Relaxed structures from a DFT study of Se on Ge's site in Ge (Fd-3m)

They can include metastable forms and reference structures, such as a clean host or a free molecule. Learned potentials proposed many of the starting structures, and made any amorphous part.

A periodic cell (Ge255Se, charge +2), relaxed in HSE06:
256
Lattice="-11.372 11.372 11.372 11.372 -11.372 11.372 11.372 11.372 -11.372" pbc="T T T"
Ge 9.865 12.708 -9.865
Ge 7.105 7.104 -7.105
Ge 9.937 9.945 -7.102
Ge 7.102 12.78 -7.102
Ge 8.532 5.686 -5.688
Ge 14.215 5.682 -5.683
Ge 5.688 8.532 -5.689
Ge 11.377 8.528 -5.685
Ge 8.529 11.373 -5.677
Ge 5.685 14.221 -5.685
Ge 12.791 4.264 -4.265
Ge 4.267 7.11 -4.267
Ge 9.948 7.108 -4.265
Ge 7.105 9.948 -4.261
Ge 12.792 9.948 -4.258
Ge 4.265 12.792 -4.265
Ge 9.947 12.791 -4.253
Ge 7.105 15.635 -4.258
Ge 2.864 2.884 -2.865
Ge 5.698 5.696 -2.853
Ge 2.852 8.542 -2.853
Ge 8.534 2.844 -2.844
Ge 11.372 5.687 -2.844
Ge 17.049 5.685 -2.842
Ge 8.532 8.531 -2.843
Ge 14.215 8.527 -2.839
Ge 5.688 11.375 -2.843
Ge 2.844 14.216 -2.844
Ge 5.683 17.058 -2.839
Ge 2.841 19.893 -2.842
Ge 12.79 1.42 -1.422
Ge 4.294 4.266 -1.423
Ge 9.953 4.265 -1.422
Ge 15.624 4.267 -1.424
Ge 1.423 7.138 -1.423
Ge 7.113 7.109 -1.42
Ge 12.79 7.108 -1.421
Ge 9.95 9.95 -1.419
Ge 4.266 9.956 -1.42
Ge 1.422 12.796 -1.422
Ge 7.106 12.793 -1.419
Ge 4.265 15.634 -1.421
Ge 1.423 18.468 -1.424
Ge 2.865 -0.022 0.041
Ge 8.534 -0.002 0.002
Se -0.001 2.843 0
Ge 5.706 2.843 0
Ge 11.371 2.843 0
Ge 17.037 2.843 0
Ge 2.864 5.708 -0.041
Ge 8.534 5.687 -0.001
Ge 14.209 5.687 0.002
Ge -0.001 8.549 0
Ge 5.686 8.529 -0.006
Ge 11.371 8.529 0
Ge 2.844 11.378 -0.001
Ge 8.527 11.37 -0.001
Ge -0.001 14.215 0
Ge 5.685 14.215 0
Ge 2.844 17.052 0.002
Ge -0.001 19.88 0
Ge 12.791 -1.422 1.422
Ge 18.474 -1.427 1.435
Ge 4.294 1.419 1.424
Ge 9.953 1.42 1.423
Ge 15.625 1.419 1.424
Ge 7.118 4.267 1.424
Ge 12.79 4.265 1.423
Ge 18.449 4.266 1.424
Ge -1.424 7.137 1.424
Ge 4.269 7.113 1.435
Ge 9.952 7.108 1.422
Ge 15.63 7.109 1.421
Ge 7.106 9.949 1.423
Ge 1.423 9.962 1.424
Ge -1.423 12.796 1.423
Ge 4.264 12.796 1.422
Ge 9.949 12.792 1.419
Ge 1.422 15.634 1.423
Ge -1.425 18.468 1.424
Ge 4.266 18.473 1.421
Ge 1.423 21.292 1.424
Ge 1.506 4.349 1.507
Ge 8.532 -2.845 2.844
Ge 14.215 -2.841 2.84
Ge 11.372 -0.002 2.845
Ge 17.049 0.001 2.842
Ge 8.534 2.841 2.845
Ge 14.209 2.844 2.845
Ge 5.694 5.685 2.842
Ge 11.37 5.688 2.845
Ge 2.841 8.537 2.842
Ge 8.528 8.527 2.84
Ge -0.002 11.377 2.845
Ge 5.683 11.371 2.84
Ge 11.37 11.37 2.838
Ge -2.845 14.216 2.845
Ge 2.844 14.214 2.845
Ge 8.527 14.213 2.838
Ge 0.001 17.052 2.845
Ge -2.843 19.893 2.842
Ge 0.04 -0.023 2.866
Ge 5.698 -0.01 2.853
Ge 2.865 2.802 2.866
Ge -2.866 2.884 2.865
Ge -0.042 5.708 2.865
Ge 17.044 5.696 2.853
Ge -2.854 8.542 2.853
Ge 2.852 19.888 2.853
Ge 7.105 -4.263 4.261
Ge 4.267 -1.425 4.268
Ge 9.948 -1.423 4.266
Ge 15.632 -1.424 4.267
Ge 1.423 1.419 4.295
Ge 7.113 1.422 4.267
Ge 12.791 1.421 4.265
Ge -1.424 4.266 4.295
Ge 4.269 4.278 4.27
Ge 9.952 4.264 4.265
Ge 15.63 4.263 4.267
Ge -4.268 7.11 4.268
Ge 1.434 7.113 4.27
Ge 7.11 7.109 4.267
Ge 12.794 7.109 4.266
Ge 9.951 9.948 4.259
Ge -1.421 9.956 4.267
Ge 4.266 9.954 4.267
Ge -4.266 12.792 4.266
Ge 1.421 12.796 4.265
Ge 7.105 12.794 4.259
Ge -1.422 15.634 4.265
Ge 4.265 15.638 4.266
Ge 1.42 18.473 4.267
Ge 5.688 -2.846 5.689
Ge 11.377 -2.842 5.685
Ge 2.852 -0.01 5.699
Ge 8.532 -0.001 5.689
Ge 14.215 0.003 5.684
Ge -0.001 2.843 5.707
Ge 5.686 2.837 5.687
Ge 11.371 2.843 5.686
Ge -2.854 5.696 5.699
Ge 2.841 5.685 5.694
Ge 8.528 5.682 5.684
Ge 14.211 5.686 5.689
Ge -5.69 8.532 5.689
Ge -0.007 8.529 5.687
Ge 5.682 8.526 5.683
Ge 11.365 8.528 5.685
Ge -2.844 11.375 5.688
Ge 2.839 11.371 5.684
Ge 8.518 11.362 5.673
Ge -5.686 14.221 5.685
Ge -0.001 14.215 5.686
Ge 5.685 14.209 5.685
Ge 7.102 -7.094 7.102
Ge 4.261 -4.263 7.106
Ge 9.937 -4.259 7.102
Ge 7.105 -1.418 7.106
Ge 12.792 -1.416 7.106
Ge 4.266 1.422 7.114
Ge 9.95 1.424 7.107
Ge 1.423 4.267 7.119
Ge 7.106 4.266 7.107
Ge 12.793 4.262 7.107
Ge -7.106 7.104 7.106
Ge -1.421 7.109 7.114
Ge 4.266 7.109 7.111
Ge 9.951 7.101 7.106
Ge -4.262 9.948 7.106
Ge 1.422 9.949 7.107
Ge 7.104 9.947 7.105
Ge -7.103 12.78 7.102
Ge -1.42 12.793 7.107
Ge 4.258 12.794 7.106
Ge 9.948 12.791 7.078
Ge -4.259 15.635 7.106
Ge 11.412 -5.664 8.507
Ge 8.529 -2.835 8.53
Ge 0.001 -0.002 8.535
Ge 5.688 -0.001 8.533
Ge 11.373 0.006 8.528
Ge -2.845 2.844 8.535
Ge 2.844 2.841 8.535
Ge 8.527 2.842 8.528
Ge -0.002 5.687 8.535
Ge 5.683 5.682 8.529
Ge 11.37 5.68 8.528
Ge -2.844 8.531 8.533
Ge 2.839 8.527 8.529
Ge 8.518 8.516 8.519
Ge 11.331 11.35 8.507
Ge -5.678 11.373 8.53
Ge -0.002 11.37 8.527
Ge 5.672 11.362 8.519
Ge 2.837 14.213 8.528
Ge 8.506 14.174 8.507
Ge 9.865 -7.023 9.866
Ge 7.102 -4.259 9.937
Ge 4.265 -1.423 9.949
Ge 9.947 -1.41 9.948
Ge 9.949 4.262 9.95
Ge -4.266 7.108 9.949
Ge -7.103 9.945 9.938
Ge 9.948 9.92 9.949
Ge -9.866 12.708 9.866
Ge -4.254 12.791 9.948
Ge 7.077 12.791 9.949
Ge 1.422 1.42 9.953
Ge 7.106 1.424 9.951
Ge -1.423 4.265 9.954
Ge 4.264 4.264 9.953
Ge 1.421 7.108 9.953
Ge 7.105 7.101 9.952
Ge -1.42 9.95 9.951
Ge 4.258 9.948 9.952
Ge 8.506 11.35 11.331
Ge 8.506 -5.664 11.413
Ge 5.685 -2.843 11.378
Ge 2.844 -0.002 11.373
Ge 8.527 0.006 11.374
Ge -0.001 2.843 11.372
Ge 5.685 2.843 11.372
Ge -2.845 5.687 11.373
Ge 2.844 5.688 11.371
Ge 8.527 5.68 11.371
Ge -5.686 8.528 11.378
Ge -0.001 8.529 11.372
Ge 5.685 8.528 11.366
Ge 2.837 11.37 11.371
Ge 1.421 -1.422 12.791
Ge 7.105 -1.416 12.793
Ge 4.264 1.421 12.791
Ge -4.266 4.264 12.791
Ge 1.422 4.265 12.791
Ge 7.106 4.262 12.794
Ge -1.422 7.108 12.791
Ge 4.265 7.109 12.795
Ge -4.259 9.948 12.793
Ge 2.839 -2.841 14.216
Ge 5.683 0.003 14.216
Ge 2.844 2.844 14.21
Ge -5.684 5.682 14.216
Ge 0.001 5.687 14.21
Ge 5.688 5.686 14.212
Ge 4.266 -1.424 15.633
Ge 1.423 1.419 15.626
Ge -1.425 4.267 15.625
Ge 4.266 4.263 15.631
Ge 1.42 7.109 15.631
Ge -0.001 2.843 17.038
Ge 2.852 5.696 17.045
Ge 2.841 0.001 17.05
Ge -2.843 5.685 17.05
Ge 1.423 4.266 18.45
Ge 1.434 -1.427 18.474

A periodic cell (Ge255Se, charge +1, net moment 1 μB), relaxed in HSE06:
256
Lattice="-11.372 11.372 11.372 11.372 -11.372 11.372 11.372 11.372 -11.372" pbc="T T T"
Ge 9.86 12.704 -9.86
Ge 14.221 8.52 -8.522
Ge 7.106 7.105 -7.106
Ge 12.792 7.103 -7.105
Ge 9.942 9.942 -7.099
Ge 7.098 12.786 -7.099
Ge 8.531 5.686 -5.687
Ge 14.215 5.683 -5.685
Ge 5.687 8.531 -5.688
Ge 11.376 8.524 -5.681
Ge 8.529 11.372 -5.681
Ge 5.681 14.219 -5.681
Ge 12.791 4.264 -4.264
Ge 4.266 7.109 -4.266
Ge 9.95 7.105 -4.262
Ge 7.106 9.949 -4.262
Ge 12.792 9.948 -4.26
Ge 4.262 12.793 -4.262
Ge 9.947 12.791 -4.256
Ge 7.105 15.636 -4.26
Ge 2.864 2.869 -2.865
Ge 8.532 2.844 -2.844
Ge 5.694 5.692 -2.849
Ge 11.372 5.685 -2.842
Ge 17.053 5.685 -2.842
Ge 2.849 8.538 -2.849
Ge 8.531 8.53 -2.843
Ge 5.687 11.374 -2.843
Ge 2.842 14.216 -2.842
Ge 2.842 19.896 -2.842
Ge 12.791 1.422 -1.421
Ge 18.459 1.421 -1.422
Ge 4.284 4.265 -1.421
Ge 9.952 4.264 -1.421
Ge 15.628 4.267 -1.424
Ge 1.421 7.128 -1.422
Ge 7.111 7.109 -1.42
Ge 12.791 7.108 -1.421
Ge 9.95 9.95 -1.419
Ge 4.266 9.954 -1.42
Ge 1.421 12.795 -1.421
Ge 7.107 12.793 -1.419
Ge 4.264 15.635 -1.421
Ge 1.423 18.472 -1.423
Ge 2.865 -0.023 0.026
Ge 8.532 -0.001 0.002
Se -0.001 2.843 0.001
Ge 5.701 2.843 0
Ge 11.371 2.843 0
Ge 17.042 2.843 0
Ge 2.864 5.708 -0.026
Ge 8.532 5.687 -0.001
Ge 14.211 5.687 0.002
Ge -0.001 8.544 0
Ge 5.69 8.534 -0.004
Ge 11.372 8.529 0
Ge 2.844 11.376 -0.001
Ge 8.529 11.373 0
Ge 0 14.215 0
Ge 5.686 14.215 0
Ge 2.844 17.054 0.002
Ge -0.001 19.886 0
Ge 7.111 -1.424 1.421
Ge 12.791 -1.422 1.422
Ge 18.471 -1.43 1.43
Ge 4.284 1.421 1.422
Ge 9.952 1.422 1.421
Ge 15.628 1.419 1.424
Ge 7.115 4.267 1.424
Ge 12.791 4.264 1.421
Ge 18.459 4.265 1.422
Ge -1.422 7.128 1.422
Ge 4.272 7.116 1.429
Ge 9.952 7.108 1.422
Ge 15.632 7.109 1.421
Ge 1.423 9.958 1.424
Ge 7.109 9.952 1.422
Ge -1.421 12.795 1.421
Ge 4.264 12.795 1.422
Ge 1.42 15.635 1.421
Ge -1.425 18.472 1.424
Ge 4.266 18.475 1.421
Ge 1.421 21.302 1.422
Ge 1.51 4.354 1.512
Ge 8.531 -2.844 2.844
Ge 14.215 -2.842 2.841
Ge 5.694 -0.007 2.85
Ge 11.372 0.001 2.843
Ge 17.053 0 2.843
Ge 8.532 2.842 2.845
Ge 14.211 2.844 2.845
Ge 5.69 5.685 2.843
Ge 11.371 5.685 2.843
Ge 17.049 5.692 2.85
Ge -2.85 8.537 2.85
Ge 2.842 8.533 2.843
Ge 8.528 8.528 2.841
Ge 14.212 8.53 2.844
Ge -0.002 11.375 2.845
Ge 5.684 11.371 2.841
Ge 11.37 11.371 2.84
Ge -2.843 14.215 2.843
Ge 2.842 14.214 2.843
Ge 8.527 14.214 2.84
Ge 0.001 17.054 2.845
Ge 5.687 17.055 2.844
Ge -2.843 19.896 2.843
Ge 0.026 -0.022 2.865
Ge 2.865 2.817 2.866
Ge -2.866 2.869 2.865
Ge -0.027 5.708 2.866
Ge 7.106 -4.264 4.262
Ge 12.792 -4.263 4.261
Ge 4.266 -1.423 4.267
Ge 9.95 -1.42 4.263
Ge 15.634 -1.423 4.266
Ge 1.421 1.421 4.285
Ge 7.111 1.422 4.267
Ge 12.791 1.421 4.265
Ge -1.422 4.265 4.285
Ge 4.272 4.272 4.273
Ge 9.952 4.264 4.265
Ge 15.632 4.264 4.267
Ge -4.267 7.109 4.267
Ge 1.429 7.116 4.273
Ge 7.109 7.108 4.266
Ge 12.793 7.105 4.263
Ge 9.951 9.948 4.261
Ge -1.421 9.954 4.267
Ge 4.265 9.953 4.266
Ge -4.263 12.793 4.263
Ge 1.421 12.795 4.265
Ge 7.105 12.794 4.261
Ge -1.422 15.635 4.265
Ge 4.262 15.636 4.263
Ge 14.221 -5.68 5.678
Ge 5.687 -2.845 5.688
Ge 11.376 -2.838 5.681
Ge 2.849 -0.007 5.695
Ge 8.531 0 5.687
Ge 14.215 0.003 5.685
Ge -0.001 2.843 5.701
Ge 5.69 2.839 5.691
Ge 11.371 2.843 5.686
Ge -2.85 5.692 5.695
Ge 2.842 5.685 5.691
Ge 8.528 5.683 5.685
Ge 14.212 5.686 5.688
Ge -5.688 8.531 5.688
Ge -0.005 8.534 5.691
Ge 5.684 8.527 5.684
Ge 11.367 8.524 5.681
Ge -2.844 11.374 5.687
Ge 2.84 11.371 5.685
Ge 8.522 11.365 5.678
Ge -5.682 14.219 5.681
Ge -0.001 14.215 5.686
Ge 5.681 14.211 5.682
Ge 7.098 -7.1 7.099
Ge 4.262 -4.264 7.107
Ge 9.942 -4.256 7.099
Ge 7.106 -1.419 7.107
Ge 12.792 -1.418 7.106
Ge 4.266 1.422 7.112
Ge 9.95 1.423 7.108
Ge 1.423 4.267 7.116
Ge 7.109 4.264 7.11
Ge 12.793 4.263 7.108
Ge -7.107 7.105 7.107
Ge -1.421 7.109 7.112
Ge 4.265 7.108 7.11
Ge 9.951 7.103 7.106
Ge -4.263 9.949 7.107
Ge 7.105 9.949 7.106
Ge 1.421 9.952 7.11
Ge -7.099 12.786 7.099
Ge -1.42 12.793 7.108
Ge 4.26 12.794 7.106
Ge -4.261 15.636 7.106
Ge 11.397 -5.664 8.507
Ge 2.843 -2.844 8.532
Ge 8.529 -2.839 8.53
Ge 0.001 -0.002 8.533
Ge 5.687 -0.001 8.532
Ge 11.373 0.004 8.528
Ge -2.845 2.844 8.533
Ge 2.844 2.841 8.533
Ge 8.529 2.842 8.53
Ge -5.688 5.686 8.532
Ge -0.002 5.687 8.533
Ge 5.684 5.683 8.529
Ge 11.37 5.682 8.528
Ge -2.844 8.53 8.532
Ge 2.84 8.528 8.529
Ge 8.522 8.52 8.523
Ge 11.346 11.35 8.507
Ge -5.682 11.372 8.53
Ge -0.001 11.373 8.53
Ge 5.677 11.365 8.523
Ge 2.839 14.213 8.528
Ge 8.506 14.189 8.507
Ge 9.86 -7.018 9.861
Ge 7.098 -4.256 9.943
Ge 9.948 -1.414 9.948
Ge -7.099 9.942 9.943
Ge -9.861 12.703 9.861
Ge -4.257 12.791 9.948
Ge 4.262 -1.42 9.951
Ge 1.42 1.422 9.952
Ge 7.107 1.423 9.951
Ge -1.421 4.264 9.952
Ge 4.264 4.264 9.952
Ge 9.951 4.263 9.951
Ge -4.263 7.105 9.951
Ge 1.421 7.108 9.952
Ge 7.105 7.103 9.952
Ge -1.42 9.95 9.951
Ge 4.26 9.948 9.952
Ge 9.95 9.93 9.95
Ge 8.507 11.35 11.346
Ge 8.506 -5.664 11.398
Ge 5.68 -2.838 11.376
Ge 2.842 0.001 11.373
Ge 8.527 0.003 11.374
Ge 0 2.843 11.372
Ge 5.685 2.843 11.372
Ge -2.843 5.685 11.373
Ge 2.842 5.685 11.372
Ge 8.527 5.682 11.371
Ge -5.682 8.524 11.377
Ge -0.001 8.529 11.372
Ge 5.681 8.524 11.368
Ge 2.839 11.371 11.371
Ge 1.421 -1.422 12.792
Ge 7.105 -1.418 12.793
Ge -1.421 1.422 12.792
Ge 4.264 1.421 12.792
Ge -4.265 4.264 12.792
Ge 1.42 4.264 12.792
Ge 7.107 4.263 12.794
Ge -1.422 7.108 12.792
Ge 4.262 7.105 12.794
Ge 5.684 0.002 14.216
Ge 2.844 2.844 14.212
Ge 0.001 5.687 14.212
Ge 5.687 5.686 14.213
Ge 4.265 -1.423 15.635
Ge 1.424 1.419 15.629
Ge -1.424 4.267 15.629
Ge 4.266 4.264 15.633
Ge 0 2.843 17.043
Ge 2.842 0 17.054
Ge -2.843 5.685 17.054
Ge 1.429 -1.43 18.471
Ge -1.422 1.421 18.46
Ge 1.421 4.265 18.46

A periodic cell (Ge255Se, charge +2), relaxed in r2SCAN:
256
Lattice="-11.352 11.352 11.352 11.352 -11.352 11.352 11.352 11.352 -11.352" pbc="T T T"
Ge 9.843 12.683 -9.844
Ge 7.092 7.091 -7.092
Ge 9.918 9.926 -7.088
Ge 7.088 12.757 -7.088
Ge 8.516 5.676 -5.678
Ge 14.189 5.672 -5.673
Ge 5.678 8.516 -5.678
Ge 11.357 8.512 -5.674
Ge 8.514 11.352 -5.667
Ge 5.674 14.196 -5.674
Ge 12.768 4.257 -4.257
Ge 4.259 7.098 -4.259
Ge 9.93 7.096 -4.257
Ge 15.604 7.097 -4.259
Ge 7.092 9.93 -4.253
Ge 12.769 9.931 -4.251
Ge 4.257 12.769 -4.257
Ge 7.092 15.608 -4.251
Ge 4.258 18.443 -4.259
Ge 9.93 12.768 -4.245
Ge 2.859 2.877 -2.86
Ge 8.519 2.84 -2.839
Ge 5.687 5.685 -2.847
Ge 11.352 5.677 -2.839
Ge 17.018 5.675 -2.837
Ge 2.846 8.526 -2.847
Ge 8.516 8.516 -2.838
Ge 14.189 8.512 -2.834
Ge 5.677 11.355 -2.838
Ge 2.838 14.191 -2.839
Ge 5.673 17.028 -2.834
Ge 2.836 19.857 -2.837
Ge 12.767 1.418 -1.419
Ge 4.285 4.258 -1.42
Ge 9.934 4.258 -1.419
Ge 15.597 4.259 -1.421
Ge 1.419 7.124 -1.42
Ge 7.1 7.096 -1.417
Ge 12.768 7.095 -1.418
Ge 4.257 9.939 -1.417
Ge 9.932 9.932 -1.416
Ge 1.419 12.773 -1.42
Ge 7.093 12.77 -1.416
Ge 4.256 15.606 -1.419
Ge 1.42 18.435 -1.421
Ge 2.86 -0.023 0.04
Ge 8.519 -0.002 0.002
Se -0.001 2.838 0.001
Ge 5.695 2.838 0.001
Ge 11.351 2.838 0.001
Ge 17.007 2.838 0.001
Ge 2.859 5.698 -0.038
Ge 8.518 5.677 -0.001
Ge 14.183 5.677 0.002
Ge -0.001 8.534 0.001
Ge 5.676 8.515 -0.005
Ge 11.351 8.514 0.001
Ge 2.838 11.358 -0.001
Ge 8.511 11.35 -0.001
Ge -0.001 14.19 0
Ge 5.675 14.19 0
Ge 2.838 17.022 0.002
Ge -0.001 19.846 0.001
Ge 12.768 -1.42 1.419
Ge 18.439 -1.425 1.433
Ge 4.285 1.417 1.421
Ge 9.934 1.418 1.42
Ge 15.597 1.416 1.422
Ge 7.105 4.259 1.422
Ge 12.767 4.258 1.421
Ge 18.416 4.259 1.422
Ge -1.422 7.125 1.421
Ge 4.262 7.101 1.433
Ge 9.934 7.096 1.42
Ge 15.602 7.097 1.419
Ge 1.42 9.944 1.422
Ge 7.093 9.932 1.421
Ge -1.421 12.773 1.42
Ge 4.257 12.773 1.419
Ge 9.931 12.77 1.417
Ge 1.419 15.606 1.42
Ge -1.423 18.435 1.422
Ge 4.258 18.441 1.418
Ge 1.42 21.255 1.421
Ge 1.506 4.346 1.508
Ge 8.516 -2.84 2.839
Ge 14.189 -2.836 2.835
Ge 5.688 -0.01 2.848
Ge 11.352 -0.002 2.84
Ge 17.018 0 2.838
Ge 8.519 2.836 2.84
Ge 14.183 2.839 2.84
Ge 5.683 5.675 2.838
Ge 11.35 5.677 2.84
Ge 17.014 5.686 2.849
Ge -2.849 8.527 2.848
Ge 2.836 8.522 2.838
Ge 8.512 8.512 2.835
Ge 14.185 8.516 2.839
Ge -0.003 11.358 2.84
Ge 5.673 11.351 2.835
Ge 11.349 11.35 2.833
Ge -2.841 14.191 2.84
Ge 2.838 14.189 2.84
Ge 8.511 14.188 2.833
Ge 0 17.022 2.84
Ge 5.677 17.024 2.839
Ge -2.839 19.857 2.838
Ge 2.847 19.853 2.848
Ge 0.038 -0.023 2.861
Ge 2.859 2.799 2.861
Ge -2.862 2.877 2.861
Ge -0.04 5.699 2.861
Ge 7.092 -4.255 4.254
Ge 4.259 -1.422 4.26
Ge 9.93 -1.42 4.258
Ge 15.604 -1.421 4.26
Ge 1.42 1.417 4.287
Ge 7.1 1.42 4.259
Ge 12.768 1.419 4.258
Ge -1.422 4.259 4.287
Ge 4.262 4.27 4.264
Ge 9.934 4.257 4.258
Ge 15.602 4.256 4.26
Ge -4.261 7.098 4.261
Ge 1.431 7.101 4.264
Ge 7.097 7.097 4.26
Ge 12.771 7.096 4.258
Ge -1.419 9.939 4.259
Ge 4.258 9.937 4.26
Ge 9.933 9.931 4.252
Ge -4.259 12.769 4.258
Ge 1.418 12.773 4.258
Ge 7.092 12.772 4.252
Ge -1.42 15.606 4.258
Ge 4.257 15.61 4.258
Ge 1.417 18.441 4.259
Ge 5.678 -2.841 5.679
Ge 11.357 -2.837 5.675
Ge 2.847 -0.01 5.689
Ge 8.516 -0.001 5.678
Ge 14.189 0.003 5.674
Ge -0.001 2.838 5.696
Ge 5.677 2.832 5.678
Ge 11.351 2.838 5.677
Ge -2.849 5.686 5.689
Ge 2.836 5.675 5.685
Ge 8.512 5.673 5.674
Ge 14.185 5.676 5.679
Ge -5.68 8.517 5.679
Ge -0.007 8.515 5.678
Ge 5.672 8.511 5.674
Ge 11.345 8.512 5.675
Ge 8.503 11.342 5.664
Ge -2.84 11.355 5.679
Ge 2.833 11.352 5.674
Ge -5.675 14.196 5.675
Ge -0.001 14.19 5.677
Ge 5.674 14.184 5.675
Ge 7.088 -7.081 7.089
Ge 9.918 -4.251 7.089
Ge 7.092 -1.416 7.093
Ge 12.769 -1.413 7.094
Ge 4.258 1.42 7.101
Ge 9.932 1.421 7.095
Ge 1.42 4.259 7.107
Ge 7.093 4.259 7.095
Ge 12.77 4.254 7.095
Ge -1.419 7.097 7.101
Ge 4.258 7.097 7.099
Ge 9.933 7.089 7.094
Ge -4.254 9.931 7.093
Ge 1.42 9.932 7.095
Ge 7.091 9.93 7.093
Ge -7.09 12.758 7.089
Ge -1.418 12.771 7.095
Ge 4.25 12.772 7.094
Ge 9.93 12.769 7.066
Ge -4.252 15.608 7.094
Ge 11.39 -5.654 8.492
Ge 8.513 -2.83 8.515
Ge 0 -0.002 8.52
Ge 5.677 -0.001 8.518
Ge 11.352 0.005 8.513
Ge -2.841 2.839 8.52
Ge 2.839 2.836 8.52
Ge 8.511 2.836 8.513
Ge -0.003 5.677 8.52
Ge 5.673 5.672 8.514
Ge 11.349 5.67 8.513
Ge -2.84 8.516 8.518
Ge 2.833 8.512 8.514
Ge 8.503 8.501 8.505
Ge 5.662 11.342 8.505
Ge 11.311 11.329 8.492
Ge -5.669 11.353 8.515
Ge -0.002 11.35 8.513
Ge 2.831 14.188 8.513
Ge 8.49 14.151 8.492
Ge 9.843 -7.007 9.846
Ge -9.845 12.682 9.845
Ge 7.088 -4.251 9.92
Ge 4.257 -1.42 9.932
Ge 9.929 -1.408 9.931
Ge 1.419 1.418 9.936
Ge 7.093 1.421 9.933
Ge -1.421 4.258 9.936
Ge 4.257 4.257 9.936
Ge 9.931 4.254 9.933
Ge -4.259 7.095 9.932
Ge 1.418 7.095 9.936
Ge 7.092 7.089 9.934
Ge -7.09 9.926 9.92
Ge -1.418 9.932 9.933
Ge 4.25 9.931 9.934
Ge 9.93 9.903 9.932
Ge -4.247 12.768 9.931
Ge 7.064 12.769 9.932
Ge 5.673 8.512 11.346
Ge 8.49 11.329 11.313
Ge 8.49 -5.654 11.392
Ge 5.673 -2.837 11.359
Ge 2.838 -0.002 11.354
Ge 8.511 0.005 11.354
Ge -0.001 2.838 11.352
Ge 5.675 2.838 11.352
Ge -2.841 5.677 11.354
Ge 2.839 5.677 11.351
Ge 8.511 5.67 11.351
Ge -5.675 8.512 11.358
Ge -0.001 8.514 11.352
Ge 2.831 11.35 11.351
Ge 1.418 -1.42 12.769
Ge 7.092 -1.413 12.77
Ge 4.256 1.419 12.769
Ge -4.259 4.257 12.769
Ge 1.419 4.258 12.769
Ge 7.093 4.254 12.771
Ge -1.42 7.095 12.769
Ge 4.257 7.096 12.773
Ge -4.252 9.931 12.77
Ge 5.673 0.003 14.191
Ge 2.838 2.839 14.185
Ge 0 5.677 14.185
Ge 5.677 5.676 14.187
Ge 4.258 -1.421 15.606
Ge 1.42 1.416 15.598
Ge -1.423 4.259 15.598
Ge 4.258 4.256 15.604
Ge 1.417 7.096 15.603
Ge 2.836 0.001 17.02
Ge -0.001 2.838 17.009
Ge -2.838 5.675 17.02
Ge 2.846 5.685 17.016
Ge 1.432 -1.425 18.441
Ge 1.42 4.258 18.418
